Fe2P-type dipalladium silicide, +0.75% uniaxial strain along [11-20] | PBEsol | density of states within about 0.2 eV of the Fermi level 0.204 states/eV per atom | energy relative to the unstrained cell 0.266 meV/atom | uniaxial stress, positive in tension 0.802 GPa